orthorhombic Mn6Co5Ge (Cmmm)
functional: DFT (r2SCAN)
magnetization M: 2.21 Bohr magnetons per atom